{"formula": "non-crystalline In-Ga oxide of metal composition In:Ga = 1:2", "case": "In atom (with a share of the trapped electrons; neighbours O at 2.13, 2.24, 2.25 and 2.31 Å; nearest metal Ga at 2.78 Å; 2.2 Å from the defect) at an O vacancy (charge 0; the missing O was bonded to 3 Ga; nearest metals Ga at 1.5 Å, In at 2.2 Å, Ga at 2.8 Å, Ga at 2.9 Å and Ga at 3.4 Å)", "xc": "r2SCAN meta-GGA", "remark": "such values missed their lab check, which had only other elements; a learned potential made the glass", "quadrupole coupling C_Q of ¹¹⁵In [MHz]": -196, "field-gradient asymmetry η": 0.70}
{"formula": "amorphous In2O3 (a-In2O3)", "case": "In atom (bonded to 5 O; to 6 O without the defect; 2.48 Å from the defect) at an O vacancy (charge +2; the missing O was bonded to 4 In; nearest metals In at 2.5 Å, In at 2.5 Å, In at 2.5 Å, In at 2.7 Å and In at 3.5 Å)", "xc": "HSE06 on r2SCAN geometries", "remark": "such values missed their lab check, which had only other elements; a learned potential made the glass", "quadrupole coupling C_Q of ¹¹⁵In [MHz]": 260}
{"formula": "amorphous 3:1:1 indium-gallium-zinc oxide", "case": "In atom (neighbours O at 2.01, 2.14, 2.15 and 2.28 Å; H at 1.75 Å; nearest metal Ga at 2.97 Å; 1.75 Å from the defect) at an O vacancy with one H 2.7 Å away (charge -1; as H on metal; the missing O was bonded to 4 In; the metals nearest to the vacant site are In at 1.9 Å, In at 2.3 Å, In at 2.6 Å, In at 2.7 Å and In at 2.8 Å)", "xc": "HSE06 on r2SCAN geometries", "remark": "such values missed their lab check, which had only other elements; a learned potential made the glass; it may ionize in a larger cell; metals trap two of the electrons, and in HSE06 such forms are almost never as stable as charge +1", "quadrupole coupling C_Q of ¹¹⁵In [MHz]": -375, "field-gradient asymmetry η": 0.16}
{"formula": "amorphous 4:2:3 indium-gallium-zinc oxide", "case": "In atom (bonded to 5 O; 3.19 Å from the defect) at an O vacancy holding one H (charge -1; as H on metal; the missing O was bonded to 1 In, 1 Ga and 2 Zn; nearest metals Ga at 1.7 Å, Zn at 1.9 Å, Zn at 1.9 Å, In at 2.6 Å and Ga at 3.2 Å)", "xc": "LAK on r2SCAN geometries", "remark": "such values missed their lab check, which had only other elements; a learned potential made the glass; metals trap two of the electrons, and in HSE06 such forms are almost never as stable as charge +1", "quadrupole coupling C_Q of ¹¹⁵In [MHz]": 252}
{"formula": "amorphous In-Ga-Zn oxide (In:Ga:Zn = 10:1:1)", "case": "In atom (bonded to 6 O at 2.08 to 2.34 Å), defect-free, quenched sample 6", "xc": "HSE06 on r2SCAN geometries", "remark": "such values missed their lab check, which had only other elements; a learned potential made the glass", "quadrupole coupling C_Q of ¹¹⁵In [MHz]": -233}
{"formula": "amorphous In-Ga-Zn oxide (In:Ga:Zn = 2:1:2)", "case": "In atom (with a share of the trapped electrons; neighbours O at 2.07, 2.22, 2.27 and 2.46 Å; nearest metal In at 2.87 Å; 2.97 Å from the defect) at interstitial H (charge -1; as a hydroxyl; nearest metals Zn at 2.5 Å, In at 2.8 Å, In at 3.0 Å, In at 3.1 Å and Zn at 3.2 Å)", "xc": "LAK on r2SCAN geometries", "remark": "such values missed their lab check, which had only other elements; a learned potential made the glass; metals trap two of the electrons, and in HSE06 such forms are almost never as stable as charge +1", "quadrupole coupling C_Q of ¹¹⁵In [MHz]": -333, "field-gradient asymmetry η": 0.18}
{"formula": "amorphous In-Ga-Zn oxide (In:Ga:Zn = 1:1:4)", "case": "In atom (bonded to 5 O; 3.45 Å from the defect) at interstitial H (charge -1; as H on metal; nearest metals Zn at 1.8 Å, Ga at 1.8 Å, Zn at 2.2 Å, Zn at 2.5 Å and Zn at 2.7 Å)", "xc": "LAK on r2SCAN geometries", "remark": "such values missed their lab check, which had only other elements; a learned potential made the glass; usually not the lowest form at this charge", "quadrupole coupling C_Q of ¹¹⁵In [MHz]": 273}
{"formula": "amorphous 3:1:2 indium-gallium-zinc oxide", "case": "In atom (bonded to 6 O; 2.37 Å from the defect) at interstitial H (charge +1; as a hydroxyl; nearest metals In at 2.4 Å, In at 2.4 Å, Ga at 2.4 Å, Zn at 2.6 Å and Zn at 3.2 Å)", "xc": "LAK on r2SCAN geometries", "remark": "such values missed their lab check, which had only other elements; a learned potential made the glass", "quadrupole coupling C_Q of ¹¹⁵In [MHz]": 167}
{"formula": "non-crystalline In-Zn oxide of metal composition In:Zn = 1:1", "case": "In atom (bonded to 6 O; to 5 O without the defect; 3.80 Å from the defect) at an O vacancy (charge 0; the missing O was bonded to 4 In; nearest metals In at 1.4 Å, In at 2.0 Å, In at 2.4 Å, In at 2.5 Å and Zn at 3.3 Å)", "xc": "LAK on r2SCAN geometries", "remark": "such values missed their lab check, which had only other elements; a learned potential made the glass; the sign means little, as η is near 1", "quadrupole coupling C_Q of ¹¹⁵In [MHz]": 173}
{"formula": "a-InGaZnO4 at a low density of 5.53 g/cm³", "case": "In atom (bonded to 5 O; 2.97 Å from the defect) at interstitial H (charge +1; as a hydroxyl; nearest metals Ga at 2.3 Å, Zn at 2.3 Å, Zn at 2.7 Å, Ga at 2.8 Å and In at 3.0 Å)", "xc": "LAK on r2SCAN geometries", "remark": "such values missed their lab check, which had only other elements; a learned potential made the glass", "quadrupole coupling C_Q of ¹¹⁵In [MHz]": -49}
{"formula": "non-crystalline In-Ga oxide of metal composition In:Ga = 1:5", "case": "In atom (bonded to 5 O at 2.05 to 2.21 Å), non-defective cell, melt-quench realization 8", "xc": "r2SCAN meta-GGA", "remark": "such values missed their lab check, which had only other elements; a learned potential made the glass", "quadrupole coupling C_Q of ¹¹⁵In [MHz]": 252, "field-gradient asymmetry η": 0.79}
{"formula": "amorphous 5:1:3 indium-gallium-zinc oxide", "case": "In atom (bonded to 6 O at 2.09 to 2.42 Å), non-defective cell, melt-quench realization 5", "xc": "HSE06 on r2SCAN geometries", "remark": "such values missed their lab check, which had only other elements; a learned potential made the glass", "quadrupole coupling C_Q of ¹¹⁵In [MHz]": -242}
{"formula": "amorphous 1:3:6 indium-gallium-zinc oxide", "case": "In atom (bonded to 5 O; to 6 O without the defect; 2.45 Å from the defect) at an O vacancy holding one H (charge -1; as H on metal; the missing O was bonded to 3 In and 1 Zn; nearest metals In at 2.1 Å, Zn at 2.3 Å, In at 2.4 Å, In at 2.4 Å and In at 3.1 Å)", "xc": "LAK on r2SCAN geometries", "remark": "such values missed their lab check, which had only other elements; a learned potential made the glass; it may ionize in a larger cell; metals trap two of the electrons, and in HSE06 such forms are almost never as stable as charge +1", "quadrupole coupling C_Q of ¹¹⁵In [MHz]": -166}
{"formula": "amorphous 4:1:1 indium-gallium-zinc oxide", "case": "In atom (bonded to 6 O; 2.69 Å from the defect) at interstitial H (charge +1; as a hydroxyl; nearest metals Ga at 2.3 Å, Ga at 2.6 Å, In at 2.7 Å, Zn at 3.2 Å and In at 3.2 Å)", "xc": "r2SCAN meta-GGA", "remark": "such values missed their lab check, which had only other elements; a learned potential made the glass", "quadrupole coupling C_Q of ¹¹⁵In [MHz]": 123, "field-gradient asymmetry η": 0.36}
{"formula": "non-crystalline In-Zn oxide of metal composition In:Zn = 2:1", "case": "In atom (bonded to 6 O at 2.12 to 2.40 Å), non-defective cell, melt-quench realization 4", "xc": "r2SCAN meta-GGA", "remark": "such values missed their lab check, which had only other elements; a learned potential made the glass", "quadrupole coupling C_Q of ¹¹⁵In [MHz]": -226, "field-gradient asymmetry η": 0.41}
{"formula": "amorphous In-Ga-Zn oxide (In:Ga:Zn = 1:2:1)", "case": "In atom (bonded to 6 O; to 7 O without the defect; 2.39 Å from the defect) at an O vacancy (charge +2; the missing O was bonded to 1 In and 2 Ga; nearest metals In at 2.4 Å, Ga at 2.4 Å, Zn at 2.7 Å, Zn at 2.8 Å and Zn at 3.0 Å)", "xc": "LAK on r2SCAN geometries", "remark": "such values missed their lab check, which had only other elements; a learned potential made the glass", "quadrupole coupling C_Q of ¹¹⁵In [MHz]": -187}
{"formula": "non-crystalline In-Zn oxide of metal composition In:Zn = 5:1", "case": "In atom (bonded to 5 O at 2.07 to 2.23 Å), non-defective cell, melt-quench realization 5", "xc": "r2SCAN meta-GGA", "remark": "such values missed their lab check, which had only other elements; a learned potential made the glass", "quadrupole coupling C_Q of ¹¹⁵In [MHz]": -149, "field-gradient asymmetry η": 0.76}
{"formula": "non-crystalline In-Ga oxide of metal composition In:Ga = 3:1", "case": "In atom (bonded to 6 O at 2.12 to 2.36 Å) (the higher in coupling of 2 such), non-defective cell, melt-quench realization 6", "xc": "HSE06 on r2SCAN geometries", "remark": "such values missed their lab check, which had only other elements; a learned potential made the glass", "quadrupole coupling C_Q of ¹¹⁵In [MHz]": -133}
{"formula": "amorphous In-Ga oxide (In:Ga = 2:1)", "case": "In atom (bonded to 6 O; 3.07 Å from the defect) at an O vacancy holding two H (charge 0; as two H on metals; the missing O was bonded to 1 In and 2 Ga; nearest metals Ga at 1.9 Å, Ga at 2.0 Å, In at 2.5 Å, In at 3.1 Å and In at 3.3 Å)", "xc": "LAK on r2SCAN geometries", "remark": "such values missed their lab check, which had only other elements; a learned potential made the glass", "quadrupole coupling C_Q of ¹¹⁵In [MHz]": -162}
{"formula": "amorphous 5:1:6 indium-gallium-zinc oxide", "case": "In atom (bonded to 6 O; 3.81 Å from the defect) at an O vacancy holding one H (charge +1; as H on metal; the missing O was bonded to 3 In; nearest metals In at 2.1 Å, In at 2.3 Å, In at 2.5 Å, Zn at 3.4 Å and In at 3.5 Å)", "xc": "HSE06 on r2SCAN geometries", "remark": "such values missed their lab check, which had only other elements; a learned potential made the glass", "quadrupole coupling C_Q of ¹¹⁵In [MHz]": 228}
{"formula": "amorphous 2:3:1 indium-gallium-zinc oxide", "case": "In atom (bonded to 6 O at 2.01 to 2.37 Å), non-defective cell, melt-quench realization 6", "xc": "HSE06 on r2SCAN geometries", "remark": "such values missed their lab check, which had only other elements; a learned potential made the glass", "quadrupole coupling C_Q of ¹¹⁵In [MHz]": -327}
{"formula": "non-crystalline In-Ga oxide of metal composition In:Ga = 1:1", "case": "In atom (bonded to 5 O; 2.71 Å from the defect) at interstitial H (charge -1; as a hydroxyl; nearest metals Ga at 2.5 Å, In at 2.5 Å, In at 2.7 Å, In at 2.7 Å and In at 2.8 Å)", "xc": "HSE06 on r2SCAN geometries", "remark": "such values missed their lab check, which had only other elements; a learned potential made the glass; it may ionize in a larger cell; metals trap two of the electrons, and in HSE06 such forms are almost never as stable as charge +1; includes a lasting rearrangement of the glass", "quadrupole coupling C_Q of ¹¹⁵In [MHz]": 187}
{"formula": "amorphous 2:1:3 indium-gallium-zinc oxide", "case": "In atom (bonded to 5 O at 2.10 to 2.19 Å), non-defective cell, melt-quench realization 7", "xc": "r2SCAN meta-GGA", "remark": "such values missed their lab check, which had only other elements; a learned potential made the glass", "quadrupole coupling C_Q of ¹¹⁵In [MHz]": 259, "field-gradient asymmetry η": 0.51}
{"formula": "amorphous 3:2:1 indium-gallium-zinc oxide", "case": "In atom (bonded to 6 O; 3.42 Å from the defect) at an O vacancy holding two H (charge 0; as two H on metals; the missing O was bonded to 2 In and 2 Ga; nearest metals Ga at 1.6 Å, Ga at 1.9 Å, In at 2.9 Å, In at 3.4 Å and In at 3.5 Å)", "xc": "LAK on r2SCAN geometries", "remark": "such values missed their lab check, which had only other elements; a learned potential made the glass; includes a lasting rearrangement of the glass", "quadrupole coupling C_Q of ¹¹⁵In [MHz]": -158}